crystal; system; functional; remark; result
gas-phase reaction AlH(CH3)Cl + H2 → AlH2Cl + CH4; -; CCSD(T)//ωB97X-D3(BJ); the same calculation in ωB97M-V missed its lab check on activation energies; singlet TS enthalpy relative to isolated reactants (T = 298 K) 129.6 kJ/mol
gas-phase reaction Hf(N(CH3)2)3Cp + SiH(NH2)3 → HfH(N(CH3)2)3 + Si(NH2)3(cyclo[CHCHCHCHCH]); "second reactant: a molecular model of a hydride on nitride; surface modeled: silicon nitride"; PBE0-D3(BJ)//ωB97X-D3(BJ); "not checked against measurements; the saddle lies below the separated products; another of the model's groups binds in the highest saddle, which may lie too low"; singlet TS enthalpy relative to isolated reactants (T = 298 K) 113.7 kJ/mol
bimolecular gas-phase exchange TiF4 + In(CH3)3 → Ti(CH3)F3 + In(CH3)2F; -; PW6B95-D3(BJ)//ωB97X-D3(BJ); "not checked against measurements; the saddle lies below the separated products; a lower saddle may exist"; singlet TS enthalpy relative to isolated reactants (T = 298 K) -1.5 kJ/mol
gas-phase reaction TiCl4 + CH3SH → Ti(CH3S)Cl3 + HCl; -; r2SCAN-D4//ωB97X-D3(BJ); the same calculation in ωB97M-V missed its lab check on activation energies; singlet TS enthalpy relative to isolated reactants (T = 298 K) 57.3 kJ/mol
gas-phase oxygen transfer Rh(EtCp) + N2O → RhO(EtCp) + N2; -; r2SCAN-D4//ωB97X-D3(BJ); "the same calculation in ωB97M-V missed its lab check on activation energies; a far lower saddle may exist"; 298 K activation enthalpy for the triplet channel measured from the separated-reactant asymptote -80.4 kJ/mol
gas-phase reaction NiI2 + H2 → NiHI + HI; -; CCSD(T)//PBE0-D3(BJ); "not checked against measurements; the saddle lies below the separated products; the program warned about an electronic state; a large T1 diagnostic; oxidative addition wasn't searched"; ΔH‡ (298 K), one step, relative to separated reactants 131.0 kJ/mol
the gas-phase abstraction RhH(PF3)4 + H → Rh(PF3)4 + H2; -; ωB97M-V//ωB97X-D3(BJ); this method missed its lab check on activation energies; ΔH‡ (298 K, doublet path, vs. separated reactants) 2.7 kJ/mol
gas-phase abstraction Sc(Me-amd)Cp2 + H → Sc(CH3NC(CH2)NCH3)Cp2 + H2; Me-amd: N,N'-dimethylacetamidinate; PBE0-D3(BJ)//ωB97X-D3(BJ); the same calculation in ωB97M-V missed its lab check on activation energies; ΔH‡ (298 K, doublet path, vs. separated reactants) 17.3 kJ/mol
gas-phase reaction Al(CH3)F2 + HF → AlF3 + CH4; -; PW6B95-D3(BJ)//ωB97X-D3(BJ); the same calculation in ωB97M-V missed its lab check on activation energies; singlet TS enthalpy relative to isolated reactants (T = 298 K) -22.2 kJ/mol
the gas-phase protolysis SnCl2 + HBr → SnBrCl + HCl; -; PW6B95-D3(BJ)//ωB97X-D3(BJ); "the same calculation in ωB97M-V missed its lab check on activation energies; the saddle lies below the separated products"; singlet TS enthalpy relative to isolated reactants (T = 298 K) -18.8 kJ/mol
gas-phase reaction Rh(CH2CHCH2)(CO)2 + CH3SH → Rh(CH3S)(CO)2 + CH3CHCH2; -; r2SCAN-D4//ωB97X-D3(BJ); "the same calculation in ωB97M-V missed its lab check on activation energies; the saddle lies below the separated products"; singlet TS enthalpy relative to isolated reactants (T = 298 K) 8.6 kJ/mol
the gas-phase protolysis AlH(CH3)2 + HBr → AlH(CH3)Br + CH4; -; CCSD(T)//ωB97X-D3(BJ); "the same calculation in ωB97M-V missed its lab check on activation energies; its basis overbinds saddles with such heavy atoms, so the barrier is probably too low"; singlet TS enthalpy relative to isolated reactants (T = 298 K) 1.8 kJ/mol